Simulation summary

DFT (r2SCAN) run on β-LiAl (Fd-3m), +2.25% biaxial strain in the (110) plane (remark: doubtful: the differences between the cells may be largely numerical noise or rounding) finished: orientation-averaged ρλ product = 40.91 10⁻¹⁶ Ω m²
DFT (LDA) run on CaMgO6SrTe (Cm, #8) (remark: doubtful: it includes the strain energy of another functional's geometry) finished: enthalpy of formation = -2.69 eV per atom